## CrSCl [Pmmn], +1% (001) biaxial strain
rev-vdW-DF2 results
remark: doubtful: the gap is so narrow that the bands may be inverted
reciprocal of the direction-averaged inverse hole effective mass: 0.373 mₑ

## Ir₆CoSi₇ [P4/mmm]
LDA (VWN) results
computed energy band gap: 0.0 eV

## Cr4Al11 [P-1], at 4 GPa
r2SCAN results
remark: doubtful: the cells may differ in a second way, such as a distortion that only some of them made, so their differences needn't come from the stated change
lattice parameter a: 4.909 Å
b lattice parameter: 5.064 Å
lattice constant c: 8.822 Å
ρ: 4.028 g/cm3
nearest-neighbor distance averaged over all atoms: 2.481 Å
shortest Cr nearest-neighbour distance: 2.421 Å

## high-pressure clinoenstatite (MgSiO₃), +2% (100) biaxial strain
DD-RSH-CAM results
reflectivity at 589 nm: 4.443 %
RI at 589 nm: 1.534
k (589 nm): 0.000
RI at 193 nm: 1.609
k (193 nm): 0.000
experiment: unstrained MgSiO3 (phase not stated): refractive index = 1.65 (at 589 nm)

## AmOCl [P4/nmm], +2.25% uniaxial strain along [110], other dimensions held
AM05+U results
maximum spin magnetic moment on a single atom: 6.115 μ_B

## FeSe₄ [C2/m], at the lattice parameters of RuSe₄
PBEsol results
remark: doubtful: the average over energy may be far from the value at the Fermi level itself, and can even change the other way
mean density of states in a window of roughly ±0.2 eV centred on E_F: 0.263 states/eV per atom

## Ti3Mo3C4 [P3m1]
HSE06 results
atomic volume: 12 Å^3/atom

## Mn₅Pt₄Au [P4/mmm]
r²SCAN+rVV10 results
remark: not the ground state
net magnetic moment μ: 2.2 μB/atom